First-principles data

CuNa2SiS2Se2 in Fmm2 was studied in rSCAN, where its density of states within about 0.2 eV of the Fermi energy equals 0.684 states/eV per atom. HgPb6STe6 in R3m was studied in LAK, where its calculated minimum vertical band gap equals 0.935 eV.